Calculated properties

orthorhombic GaCo$_{3}$Mn$_{2}$(100) [Cmmm, No. 65] | DFT-r2SCAN | vacuum work function: 4.46 eV
tetragonal MoZr$_{4}$N$_{4}$(001) [I4/m, No. 87] | DFT-r2SCAN | vacuum work function: 2.92 eV
tetragonal InHg$_{8}$(411) [I4/mmm, No. 139] | r²SCAN+rVV10 | vacuum work function: 4.31 eV
orthorhombic AlTiGe(111) [Cmcm, No. 63] | DFT-r2SCAN | vacuum work function: 4.15 eV
CaPd2As [Pnma], (201) surface | DFT-r2SCAN | vacuum work function: 3.92 eV
WAl [P4/nmm], (001) surface | DFT-r2SCAN | vacuum work function: 3.66 eV
Fe5Co [P4/mmm], (102) surface | DFT-r2SCAN | vacuum work function: 4.47 eV
rhombohedral Cu$_{6}$Li(10$\bar{1}$1) [R$\bar{3}$, No. 148] | DFT-r2SCAN | vacuum work function: 3.47 eV